Calculated properties

formula, space group, case, theory, remark, result
CdGeBi2, "I-42d, no. 122", -, PBEsol+D3(BJ), -, density of states within about 0.2 eV of the Fermi level 0.140 states/eV per atom
PtNiGe2Si2, R-3m, -, PBEsol+DMFT, -, calculated band gap 0.00 eV
Al2AgLiTe4, "I-4, no. 82", -, HSEsol, -, volume 29.4 Å³/atom
CaTe, "F-43m, no. 216", -, HSE06, without LO-TO splitting, top optical phonon 176 cm-1
Ga3AgSr2, "P-6m2, no. 187", -, r2SCAN, -, "density of states within about 0.2 eV of the Fermi level 0.708 states/eV per atom; Drude plasma energy (mean over directions) 4.537 eV; Drude plasma energy (in the basal plane) 4.729 eV; Drude plasma energy (along c) 4.125 eV; resistivity times mean free path, ρλ (mean over directions) 13.04 10⁻¹⁶ Ω m²; resistivity times mean free path, ρλ (in the basal plane) 12.85 10⁻¹⁶ Ω m²"
ordered Mg0.8Hg0.2Te, "R3m, no. 160", -, PBEsol0+SOC, -, calculated band gap 1.86 eV
AgGa4AlTe8, P-42m, -, PBEsol, -, volume 30.2 Å³/atom
PtSnZrSe6, "Cm, no. 8", -, r²SCAN+D3(BJ), without LO-TO splitting, top optical phonon 268 cm-1
karelianite (V2O3), -, uniaxial strain ε = +0.8% along [0001], r2SCAN, without LO-TO splitting, top optical phonon 566 cm-1
MnMo2W, "F-43m, no. 216", -, PBEsol, -, lowest optical phonon at the zone centre (negative if imaginary) 137.4 cm⁻¹
AuKCl2, "R-3m, no. 166", -, PBEsol, without LO-TO splitting, top optical phonon 348 cm-1
AgCs5O2Te, "P4/mmm, no. 123", -, r2SCAN, -, volume 39.2 Å³/atom